{"compound": "(110) BiLa3O7 surface", "space_group": "Cmcm", "system": "a half layer of La2Bi2 termination above 3 O, from the bulk band edges", "method": "r²SCAN", "ionisation energy [eV]": 4.5}
{"compound": "As2O6S", "space_group": "P21212", "system": "native As interstitial (As(i))", "method": "r²SCAN+rVV10 with HSE06 band edges", "remark": "further charges may be stable", "E(0/−) - E_VBM [eV]": 3.17, "E_CBM - E(0/−) [eV]": 2.63, "E(−/2−) - E_VBM [eV]": 3.43, "E_CBM - E(−/2−) [eV]": 2.36, "E(2−/3−) - E_VBM [eV]": 4.85, "E_CBM - E(2−/3−) [eV]": 0.95}
{"compound": "CdCu2S2Se2Sn", "space_group": "C2", "system": "Se-site F (F(Se)), Δμ at the growth limit of lowest defect ΔHf", "method": "r²SCAN with HSE06 band edges", "remark": "further charges may be stable", "E_f(q = +1, EF = E_VBM) [eV]": 0.61, "E_f(q = -1, EF = E_VBM) [eV]": 2.22}
{"compound": "(010) BaMn3O14P4 surface", "space_group": "P21/c", "system": "O (out of MnO3) termination above PO, O, MnO2 (out of MnO3) and O, from the bulk band edges", "method": "HSE06", "ionisation energy [eV]": 8.3}
{"compound": "(10-10) hexagonal LaO4P surface", "system": "2 O termination above 2 O and La2P2 and, on the other side, 2 O termination above LaP", "method": "r²SCAN", "mean surface energy γ [J m⁻²]": 0.57, "offset of occupied surface levels above the VB edge [eV]": 0.34, "unoccupied surface-state depth (Ec − Ess) [eV]": 0.40, "directionally averaged mean tensile surface stress f [N/m]": 1.1}
{"compound": "ZnSnP1.5As0.5", "space_group": "I-42d", "system": "random solid solution", "method": "r²SCAN+rVV10", "mixing enthalpy [meV per atom]": 3.1, "interaction parameter of mixing Ω_mix [eV per shared site]": 0.033, "density ρ [g/cc]": 4.84, "volume expansion relative to Vegard's rule [%]": 0.0}
{"compound": "θ-Al2O3", "space_group": "C2/m", "system": "N-Hf pair (N(O)–Hf(Al))", "method": "HSE06", "E(2+/+) - E_VBM [eV]": 0.79, "E_CBM - E(2+/+) [eV]": 5.78, "E(+/0) - E_VBM [eV]": 1.53, "E_CBM - E(+/0) [eV]": 5.04, "E(0/−) - E_VBM [eV]": 6.16, "E_CBM - E(0/−) [eV]": 0.41}
{"compound": "Ga4AlSb5", "space_group": "R3m", "system": "Sb vacancy, site 3a at 0 0 0.25", "method": "r²SCAN+rVV10 with HSE06 band edges", "remark": "further charges may be stable", "E(+/−) - E_VBM [eV]": 0.26, "E_CBM - E(+/−) [eV]": 0.71, "E(−/3−) - E_VBM [eV]": 0.33, "E_CBM - E(−/3−) [eV]": 0.63}
{"compound": "PRhSb", "space_group": "P21/c", "system": "P-site Se (Se(P)), Δμ at the growth limit of lowest defect ΔHf", "method": "r²SCAN with HSE06 band edges", "remark": "further charges may be stable", "E_f(q = +1, EF = E_VBM) [eV]": 0.09, "E_f(q = 0, EF = E_VBM) [eV]": 0.69}
{"compound": "GeSe3Si", "space_group": "C2/m", "system": "Se-site F (F(Se)), 4i site at (0.31, 0, 0.12), under the growth conditions most favorable for the defect", "method": "r²SCAN+rVV10 with HSE06 band edges", "E_f(q = +1, EF = E_VBM) [eV]": 0.39, "E_f(q = 0, EF = E_VBM) [eV]": 1.09, "E_f(q = -1, EF = E_VBM) [eV]": 1.80}
{"compound": "o-HfO2", "space_group": "Pca21", "system": "vacancy-vacancy pair (V(O)–V(Hf))", "method": "r²SCAN", "remark": "v_Hf–v_O(-4) may not be converged", "metastable E(4−/5−) - E_VBM [eV]": 4.98}
{"compound": "(0001) Bi4GeTe7 surface", "space_group": "P-3m1", "system": "Te termination above Bi, Te and Bi, from the bulk band edges", "method": "HSE06", "ionisation energy [eV]": 5.2}
{"compound": "shimazakiite-4O (B2Ca2O5)", "system": "(102) facet, O (out of CaBO2) termination above Ca (out of CaO), BO, O (out of CaO), CaBO (out of CaBO2) and CaO2, from the bulk band edges", "method": "r²SCAN", "ionisation energy [eV]": 5.7}
{"compound": "(110) cristobalite-like GeSe2 surface", "space_group": "I-42d", "system": "a half layer of GeSe2 termination above GeSe2", "method": "r²SCAN+rVV10", "specific surface energy [J m⁻²]": 0.5}
{"compound": "(11-1) NiO6P2 surface", "space_group": "C2/c", "system": "O termination above Ni (out of NiO), O, PO, O, O, O, PO, P (out of PO) and O, from the bulk band edges", "method": "HSE06", "ionisation energy [eV]": 9.8}
{"compound": "(10-10) hexagonal MoSi2 surface", "system": "2 Si termination above Si, from the bulk band edges", "method": "r²SCAN", "CBM depth below vacuum [eV]": 4.2}
{"compound": "Sb2TeSe2", "space_group": "R3m", "system": "F on Te's site, in the growth that favours it most", "method": "r²SCAN+rVV10 with HSE06 band edges", "E_f(q = +1, EF = E_VBM) [eV]": 0.89, "E_f(q = -1, EF = E_VBM) [eV]": 1.93}
{"compound": "(10-10) Au2MgScZn2 surface", "space_group": "P-3m1", "system": "a half layer of AuZn termination above AuZn", "method": "r²SCAN", "E_vac − EF [eV]": 4.3}
{"compound": "MgNa4O6Te", "space_group": "C2", "system": "O-site N (N(O)), on the 4c site with fractional coordinates (0.2, 0.65, 0.71)", "method": "r²SCAN with HSE06 band edges", "ZPL energy for hole capture by the -1 charge state [eV]": 3.02, "structural relaxation energy after a defect of charge -1 captures a hole [eV]": 1.13, "mean phonon energy ħω for hole capture at q = -1 [meV]": 61, "Huang–Rhys factor (lower bound) for hole capture in the -1 charge state": 18.5, "classical barrier height Eb for nonradiative h⁺ capture at q = -1 [eV]": 0.79, "PL band maximum ħω_max for radiative capture of a VBM hole in charge state -1 [eV]": 1.89}
{"compound": "SrCu2GeSe4", "space_group": "Ama2", "system": "Ge vacancy", "method": "r²SCAN with HSE06 band edges", "remark": "further charges may be stable", "unpaired electron count at charge +2": 0.00, "unpaired electron count at charge -2": 0.00, "unpaired electron count at charge -3": 1}
{"compound": "sphalerite TeZn", "system": "native Te interstitial (Te(i))", "method": "HSE06", "ZPL (e⁻ capture at q = +1) [eV]": 1.97, "relaxation energy for electron capture in charge state +1 [eV]": 0.18, "average phonon energy ⟨ħω⟩ for electron trapping at a defect of charge +1 [meV]": 20, "Huang–Rhys factor (lower bound) for electron capture in the +1 charge state": 8.9, "classical activation energy for non-radiative electron capture by a centre of charge +1 [eV]": 4.57, "free-to-bound emission peak (radiative electron capture, initial q = +1) [eV]": 1.79}
{"compound": "Cu2HgS2Se2Si", "space_group": "Fmm2", "system": "Se-site N (N(Se))", "method": "r²SCAN with HSE06 band edges", "remark": "further charges may be stable", "unpaired electron count at charge 0": 1, "unpaired electron count at charge -1": 0.00}
{"compound": "(10-11) B6Si surface", "space_group": "R-3m", "system": "Si termination above B", "method": "r²SCAN", "specific surface energy [J m⁻²]": 1.8}
{"compound": "Te2O3F2", "space_group": "P-1", "system": "S on F's site, site 2i at 0.18 0.46 0.71", "method": "HSE06", "remark": "further charges may be stable", "E(3+/+) - E_VBM [eV]": 1.51, "E_CBM - E(3+/+) [eV]": 3.15, "E(+/0) - E_VBM [eV]": 1.66, "E_CBM - E(+/0) [eV]": 3.00, "E(0/−) - E_VBM [eV]": 1.76, "E_CBM - E(0/−) [eV]": 2.90}